DFT results

cinnabar mercury telluride (space group P3_121), external pressure of 2 GPa by PBEsol -> volumetric strain -5.571 %
MoWN (space group R3m), external pressure of 6 GPa by PBEsol -> volumetric strain -1.630 %
Co2PCl (space group R3m), external pressure of 2 GPa by rev-vdW-DF2 -> volumetric strain -4.426 %
YInN2 (space group R-3m), at 3 GPa by PBEsol -> volumetric strain -1.661 %
CuCoSi4 (space group R-3m), external pressure of 8 GPa by PBEsol -> volumetric strain -4.733 %
ordered PbGe0.5Sn0.5 (space group P3m1), external pressure of 1 GPa by r2SCAN -> volumetric strain -2.502 %
Rb4PtPdF12 (space group R-3m), at 6 GPa by PBE -> volumetric strain -19.28 %
HgTi2N2 (space group P4mm), external pressure of 5 GPa by PBEsol -> volumetric strain -4.895 %